Computed values

Within r2SCAN+rVV10 shifted to the HSE06 gap, tetragonal AgInGeS4 [I-4] is found to have an onset of direct absorption at 1 per μm of 2.85 eV, a calculated onset above band gap of 0.09 eV, an onset of direct absorption at 10 per μm of 3.55 eV, a direct absorption at 589 nm of 0.00 per μm and an efficiency of an ideal solar cell 0.5 μm thick by direct absorption of 6.1 %.
Within r2SCAN+U, triclinic MnTa3(PO4)6 [P1] is found to have an electrons per atom (filled shells, Mn 3d) of 4.8, a band centre from the valence band top (filled shells, Mn 3d) of -3.70 eV, an electrons per atom (filled shells, Ta 5d) of 2.3, a band centre from the valence band top (filled shells, Ta 5d) of -5.85 eV, an electrons per atom (filled shells, P 3p) of 1.0 and a band centre from the valence band top (filled shells, P 3p) of -6.32 eV.